Computed values

Compound & Symmetry & Theory & Remark & Net magnetic moment [μB/atom] \\
\hline
HgCd7Zn8Se8S8 & P1 & r²SCAN & - & 0.00 \\
Co2Ge3 & C2/c & r²SCAN & the magnetic order is undecided & 0.03 \\
SrCa3La2Sb2O12 & P1 & HSE06 & - & 0.00 \\
Mn4AlGeC2 & P-6m2 & r2SCAN+rVV10 & - & 0.00 \\
cubic tantalum carbide & - & r2SCAN+rVV10 & - & 0.00 \\
Li3Cd3Sn & R-3m & r²SCAN & - & 0.00 \\
Cu16CoGa15Se24S8 & P1 & r²SCAN & - & 0.03 \\
Zn2SiS4 & I-42m & HSE06 & - & 0.00 \\